DFT results

(100) Y3Hf5N9 surface (space group Cm) by r²SCAN => surface energy σ 1.39 J m⁻²
Ba2RhHO2 (space group Immm), (001) surface by r²SCAN => surface energy σ 0.54 J m⁻²
Nd5B4C4Se2S3 (space group Cmce), (100) surface by r2SCAN+rVV10 => surface energy σ 0.44 J m⁻²
(211) Lu3Bi5O12 surface (space group I-43m) by r²SCAN (remark: may be polar) => surface energy σ 0.91 J m⁻²
Tb3Au3GeSb3 (space group R3c), (21-31) surface by r²SCAN => surface energy σ 0.95 J m⁻²
(110) Nb12Si11B surface (space group Amm2) by r²SCAN => surface energy σ 1.74 J m⁻²
Cu3Ta7O19 (space group P63/m), (10-10) surface by GGA-PBEsol => surface energy σ 1.13 J m⁻²
(14-1) lanthanum orthoniobate surface (space group C2/c) by r2SCAN+rVV10 => surface energy σ 1.06 J m⁻²
BaPb4Bi5Cu5O10Se5 (space group P4/n), (001) surface by r2SCAN+rVV10 => surface energy σ 0.23 J m⁻²
Cu3TiTe4 (space group P-43m), (100) surface by r2SCAN+rVV10 => surface energy σ 0.56 J m⁻²
Nb2Fe2GeSi (space group Pmc21), (010) surface by r²SCAN => surface energy σ 2.31 J m⁻²
(102) MgGa2Te4 surface (space group I-4) by r2SCAN+rVV10 => surface energy σ 0.51 J m⁻²
(101) Zr36Ni11BiN12 surface (space group Pmm2), treated as non-magnetic by r²SCAN => surface energy σ 1.67 J m⁻²
(11-20) Mg2Cu3Ge surface (space group P63/mmc) by r²SCAN => surface energy σ 1.37 J m⁻²
(111) nitrate of soda surface (space group P21/m) by r2SCAN+rVV10 (remark: perhaps lowered by a distortion) => surface energy σ 0.26 J m⁻²
(02-21) CaSmAlSiO6 surface (space group R3) by r²SCAN => surface energy σ 1.45 J m⁻²
(017) Ni2Pt7 surface (space group Immm) by r²SCAN => surface energy σ 1.67 J m⁻²
(001) GeSi2O6 surface (space group C2) by r²SCAN => surface energy σ 0.59 J m⁻²
NiGa16Sn7O40 (space group Pmm2), (011) surface, no spin by r²SCAN => surface energy σ 1.17 J m⁻²
(001) ReAl2 surface (space group I4/mmm) by r²SCAN => surface energy σ 1.36 J m⁻²
(111) MgNbO3 surface (space group P-1) by r²SCAN => surface energy σ 1.15 J m⁻²
GeO2 (space group Pbcn), (111) surface by r²SCAN => surface energy σ 1.33 J m⁻²
(20-21) vanadium(III) nitride surface (space group P63/mmc) by r²SCAN => surface energy σ 2.47 J m⁻²
(2-12) Ni11Fe2O14 surface (space group P-1) by r²SCAN => surface energy σ 1.08 J m⁻²